Computed values

Q: What does PBEsol on rescaled r²SCAN geometries give for a free-standing 0.4 nm thick (111) film of ZrN in Fm-3m (3 atomic layers, both faces Zr-terminated, 300 K, current along [10-1]) (remark: not checked against measurements)?
A: The G_ball/W is 6.50 G₀/nm, the ballistic conductance per unit area is 1.28 ×10¹⁵ S/m², the ballistic conductance per area normalized to the bulk value is 1.12, the conductivity ratio σ/σ_bulk assuming equal, constant relaxation times is 0.479 and the ratio of majority-spin to total ballistic conductance is 38 %.

Q: What does PBEsol + defect scattering theory give for Pb on Mo's site in Mo in Im-3m?
A: The specific residual resistivity (dilute limit) is 6.75 μΩ cm per at.%.